First-principles data

transition-state theory on rev-vdW-DF2//r²SCAN+rVV10 (no better than guessing on published processes) predicts that the initial uptake of tetrakis(dimethylamido)hafnium after the inhibitor butanethiol (100 Pa; a full layer wherever it stays) on Si0.5Ge0.5(100)-(2×1), with one H on each dimer atom versus amorphous HfO2 with 6.7 OH per nm² (at 10 Pa precursor) (remark: this method missed its lab check on sticking probabilities; first steps on ideal surfaces, not a film's selectivity; one patch of a glass that a learned potential made; the limits are for a further step that takes 1 s or no time; this approach missed its lab check on selectivity; uptake on H-terminated SiGe may be too low; uptake on HfO2 may be too low) has a lower limit of the log10 uptake rate ratio (H-terminated SiGe to HfO₂) at 150 °C of -3.0, a lower limit of the log10 uptake rate ratio (H-terminated SiGe to HfO₂) at 250 °C of -3.4, a log10 uptake rate ratio (H-terminated SiGe over HfO₂, 150 °C, upper bound) of 6.2 and a log10 uptake rate ratio (H-terminated SiGe over HfO₂, 250 °C, upper bound) of 6.